Si dangling bond back-bonded to three O atoms near the interface of SiO2 on Si0.75Ge0.25(001) strained to Si, 3.6 Å into the amorphous SiO2 from interface 2, total charge 0, reaction: Si-H + H2S → Si-SH + H2; HISS (remark: one path at one site in one model; the products have a lower arrangement; not checked against measurements); energy of the final state with respect to the neutral passivated site alone and a free H2S molecule: 0.10 eV
monoclinic HfO2 (space group P2_1/c, monoclinic), (Sn(Hf) + Nb(Hf)) complex, -2 charge state, S = 1/2, symmetry close to C1; r2SCAN on HSE06 geometries; N↑ − N↓ summed over all Hf atoms: 0.06 electrons; N↑ − N↓ summed over all Nb atoms: 0.74 electrons; N↑ − N↓ summed over all O atoms: 0.20 electrons; N↑ − N↓ summed over all Sn atoms: -0.01 electrons